DFT results

Crystal; Symmetry; Functional; Volume [Å³ per atom]
Cr3W2Ta3N4; P4mm; GGA-PBE; 11